tetragonal Mo6WTa (P4/mmm, no. 123)
functional: r2SCAN-L
mean density of states in a window of roughly ±0.4 eV centred on EF: 0.507 states/eV per atom

WAs2 (C2/m), Br substituting for As (6-fold site), 4.17% Br
functional: OFR2
mean density of states in a window of roughly ±0.4 eV centred on EF: 0.461 states/eV per atom

tetragonal Ag5LiY4La2 (I4/mmm, no. 139)
functional: r2SCAN
mean density of states in a window of roughly ±0.4 eV centred on EF: 0.833 states/eV per atom
alloy formation enthalpy from the P4/mmm parent compounds LaY2Ag3 and LaY2Li3: -13.59 meV per atom

hexagonal NiRu2Mo3 (P-6m2, no. 187), neutral vacancy on the Mo sublattice (next to 6 Mo, 3 Ni and 3 Ru), supercell of 54 atoms
functional: r2SCAN
mean density of states in a window of roughly ±0.4 eV centred on EF: 0.893 states/eV per atom